Computed values

SnPd4YMg2 [R-3m, #166] / rMS-RPBEl / DOS near EF (about ±0.4 eV): 0.332 states/eV per atom
PdZrGe [P2_1/m, #11], neutral Pd_{Zr} (next to 5 Ge, 6 Pd and 4 Zr), simulation box of 36 atoms / r²SCAN+SOC / DOS near EF (about ±0.4 eV): 0.361 states/eV per atom
AuNiCa2N [P4/mmm, #123] / r2SCAN / DOS near EF (about ±0.4 eV): 0.473 states/eV per atom
Co4RuNb [F-43m, #216] / MGGAC / DOS near EF (about ±0.4 eV): 0.932 states/eV per atom / spin polarization near the Fermi level: -48.46 % / largest atomic spin magnetic moment: 1.857 μ_B
Pd6Ca2Si [R-3m, #166], Sn_{Si}, 1-in-4 replacement / PBEsol / DOS near EF (about ±0.4 eV): 0.246 states/eV per atom
SnZr4C2Sb [P-6m2, #187], neutral V_{Zr} (site 2 of 2), simulation box of 32 atoms / r2SCAN / DOS near EF (about ±0.4 eV): 0.408 states/eV per atom
InTi4MgN2 [P-6m2, #187], O_{N}, 1-in-8 replacement / r²SCAN+SOC / DOS near EF (about ±0.4 eV): 0.549 states/eV per atom
Y8Ge5S [I-4, #82], neutral V_{Y} (3-fold site), simulation box of 28 atoms / LDA / DOS near EF (about ±0.4 eV): 0.503 states/eV per atom